Calculated properties

## β-copper tetraborate
HSE06, on the structure from r2SCAN+U+rVV10, of the electrons alone, at long wavelengths results
n (HSE06): 1.799
Δn (HSE06): 0.087

## SrNiTeO6 in No. 149
HSE06, on the structure from r2SCAN+U, of the electrons alone, at long wavelengths results
n (HSE06): 2.069
Δn (HSE06): 0.442

## Gd2Sn2O7 in Fd-3m
HSE06, on the structure from r2SCAN, of the electrons alone, at long wavelengths results
n (HSE06): 1.984
Δn (HSE06): 0.000

## TmCuW2O8 in No. 13
HSE06, on the structure from r2SCAN, of the electrons alone, at long wavelengths results
n (HSE06): 2.262
Δn (HSE06): 0.276